Calculated properties

HSE06 run on rhombohedral NdPaO4 in R-3m (remark: 4f levels left out) finished: calculated least direct gap = 5.12 eV
r²SCAN+U run on BaMg6Al6Ti2O20 in R-3 finished: bulk modulus = 172 GPa
r²SCAN run on YCu2 in P6/mmm, (10-11) surface (remark: on (10−11), C next to Y, H to Cu and Y) finished: barrier to splitting gaseous CH4 in r2SCAN = 0.96 eV, barrier to splitting adsorbed CH4 in r2SCAN = 1.12 eV, transition-state energy for splitting CH4 in r2SCAN = 0.96 eV
r²SCAN run on monoclinic Nd4Sm2O9 in C2/m (remark: 4f levels left out) finished: calculated band gap = 4.13 eV
r²SCAN run on triclinic (NH4)3CsSn4F12 in P1 finished: density = 3.41 g/cm³, energy above competing phases = 9 meV/atom, cohesive energy = 3.71 eV/atom
the study of doping limits (r²SCAN, against HSE06's band edges) run on orthorhombic AgAlO2 in Pna21 finished: p-type doping limit above the valence-band top = -0.16 eV, n-type doping limit below the conduction-band bottom = 0.15 eV, lower doping limit = -0.16 eV
r²SCAN run on rhombohedral NaDyO2 in R-3m (remark: 4f moments left out) finished: net magnetic moment = 0.00 μB/atom
r²SCAN run on monoclinic NiPd3Si4 in P21/m finished: bulk modulus = 167 GPa
r²SCAN+rVV10 run on SrBi2O2F4 in I4/mmm finished: shear modulus = 41 GPa, Young's modulus = 111 GPa
HSE06 run on KDyO2 in R-3m finished: density = 6.04 g/cm³, energy above competing phases = -137 meV/atom; vs experiment: density 6.01 g/cm³ (α-NaFeO2 type, X-ray density)
HSE06 run on TlSbO3 in P6322 finished: calculated least direct gap = 3.26 eV
r²SCAN+rVV10 run on orthorhombic AgC4N3 in Ima2 finished: density-of-states mass of the electrons = 12.56 mₑ, density-of-states mass of the holes = 6.17 mₑ, electrons' least distance to the next band, among the states near their edge = 0.00 eV, electron mass in the lightest direction = 3.37 mₑ, electron mass in the heaviest direction = 19.38 mₑ, distance from the electrons' edge to the other spin's = 0.00 eV
r²SCAN+U run on rhombohedral Sr3LaAl8Th4O24 in R32 finished: net magnetic moment = 0.02 μB/atom
r²SCAN+rVV10 run on (11-20)-oriented trigonal Zn4GeTe5 surface in P3m1 finished: ionization energy = 5.16 eV
HSE06 run on Cs2TeS2 in Cmc21 finished: calculated least direct gap = 2.10 eV, calculated band gap with spin-orbit coupling = 2.06 eV
r²SCAN run on rhombohedral MgO in R-3m finished: shear modulus = 124 GPa, Young's modulus = 298 GPa; vs experiment: MgO (cubic, Fm-3m): Young's modulus 320 GPa; MgO (periclase, Fm-3m): shear modulus 130 GPa (298 K)